B20 PdAl | DFT (r2SCAN) | r2SCAN electron-phonon resistivity at 300 K in the lowest-resistivity direction, including any SOC correction: 13.36 μΩ·cm
rhombohedral ordered Ga0.5Al0.5Sb (space group R3m) | HSE06+D3 | theoretical smallest valence-to-conduction band separation at the same k-point: 1.21 eV | theoretical E_g (with SOC): 0.98 eV | ρ: 5.07 g cm⁻³ | energy above the lowest-energy combination of other phases: 4 meV/atom
BaSCl (space group Immm) | r2SCAN+rVV10 | bulk modulus: 31 GPa
cubic Sr2AlNbO6 (space group Fm-3m) | r2SCAN0, of the electrons alone, at long wavelengths | birefringence δ: 0.000 | index of refraction: 1.960
CsHg3Bi (space group Cmcm), (201) surface | r2SCAN+rVV10 | work function φ: 3.44 eV
tetragonal Ba2YTaO6 (100) surface (space group I4/m) | DFT (r2SCAN) | surface energy per unit area: 1.24 J/m2
YPd3Se4 (space group Pm-3n), (310) surface | DFT (r2SCAN) | surface energy per unit area: 0.66 J/m2
monoclinic BaCd2As2O8 (space group P21/c), temperature: 300 | Boltzmann equation in PET-MAD, on a structure that the potential relaxed and DFT didn't | average fractional linewidth Γ/ω at T = 300 K from the phonon BTE with an ML potential: 9.49 %
monoclinic K4CdO3 (space group Cc) | r2SCAN-L | change of ¹¹³Cd's shielding with volume: 9.12 ppm per % | shielding span Ω_max(¹¹³Cd): 717 ppm
orthorhombic Sc2GeAs (space group Cmcm) | DFT (r2SCAN) | 300 K resistivity of 8-nm-wide square nanowires from r2SCAN, corrected for spin-orbit interaction where applicable: 38.0 μΩ·cm | electron Drude lifetime τ_D at T = 300 K from r2SCAN, with spin–orbit correction if any: 16.7 fs | phonon-limited resistivity at 77 K from the Ziman formula (r2SCAN, including any spin-orbit correction): 4.60 μΩ·cm | plasma frequency (r2SCAN, with any SOC correction): 2.92 eV | r2SCAN phonon-limited temperature coefficient of resistivity α at 300 K with any correction for spin-orbit coupling: 0.373 % per K | ratio of worst-direction to best-direction resistivity in r2SCAN, after any SOC correction: 2.37
monoclinic K2TiHF7 (space group P21/m) | r2SCAN+U+rVV10 (remark: or more) | m*_e along the lightest axis: 50.00 mₑ | electron effective mass in the heaviest direction: 50 mₑ | highest hole effective mass in any crystal direction: 50 mₑ
rhombohedral Ca3MoO6 (space group R-3) | DD-r2SCANH with spin-orbit coupling | theoretical band gap: 5.01 eV
In5Bi2Te (space group Cm), (001) surface | r2SCAN+rVV10 | surface energy per unit area: 0.41 J/m2
orthorhombic ZrTi2O (space group Cmmm) | anisotropic Eliashberg theory in r2SCAN | superconducting transition temperature from anisotropic Eliashberg theory with the r2SCAN functional: 0.2 K
triclinic Sr2Ni(SeO3)3 (space group P-1) | r2SCAN+U | formation energy per atom: -1.80 eV atom⁻¹
Aurivillius-phase PbBi2Nb2O9 (space group Cmc21) | DD-r2SCANH with spin-orbit coupling | E_g^dir − E_g (DD-r2SCANH): 0.45 eV
ZrSe5 (space group Cmcm) | Boltzmann equation in r2SCAN+rVV10 (remark: without scattering by electrons) | κ_L,max/κ_L,min at 300 K (r2SCAN, BTE): 7.74 | lowest directional κ_L at 300 K (r2SCAN+vdW): 0.56 W/(m K) | κ_l,avg (300 K, phonon BTE, r2SCAN): 2.21 W/(m K)
AgAuTe4 (space group P2/c), (010) surface | r2SCAN+rVV10 | surface energy per unit area: 0.36 J/m2
tetragonal TaMo4 (space group I4/mmm) | DFT (r2SCAN) | theoretical band gap: 0.00 eV
orthorhombic Dy3GaTe2 (space group Immm) | DFT (r2SCAN) | ρ: 8.01 g cm⁻³ | energy above the lowest-energy combination of other phases: 18 meV/atom | electronic density of states at the Fermi level N(E_F): 0.26 per eV per atom
orthorhombic Ti3GeO (space group Cmcm) | phonons alone in r2SCAN, at 300 K | electronic mean free path ℓ at T = 300 K from r²SCAN, with any spin–orbit coupling correction included: 4.7 nm | intrinsic (phonon-limited) resistivity ρ at 300 K: 47.33 μΩ·cm
rhombohedral NiGeF6 (space group R-3) | r2SCAN+U, at 300 K with vibrations | r2SCAN+U volume at 300 K including vibrational effects: 11.78 Å³/atom
tetragonal Ag2ZnSiTe4 (space group I-4), wavelength: 630, thickness: 500, diameter: 5, bias: 0, gap: HSE06, bands: semilocal, electron mobility: 700, hole mobility: 80 | HSE06, with r2SCAN's spin-orbit correction (remark: with an input set by hand) | theoretical band gap energy E_g of the photodiode material: 1.39 eV
rhombohedral Sc2CuAl3 (space group R-3m) | DFT (r2SCAN) | ρ: 3.81 g cm⁻³ | energy above the lowest-energy combination of other phases: -7 meV/atom | energy of cohesion: 4.31 eV atom⁻¹ | electronic density of states at the Fermi level N(E_F): 0.66 per eV per atom